Computed values

When Si on Al's site next to Ti on Al's site in wurtzite AlN (P63mc) (charge 0, spin 1, about C1 symmetry, nucleus: Al with 4 N at 1.85 to 1.91 Å, 2.95 Å from the atom with the most spin) is calculated with PBEsol on HSE06 geometries, the ²⁷Al quadrupolar coupling constant is 1.26 MHz and the N↑ − N↓ in the atom's Voronoi cell is 0.025 electrons.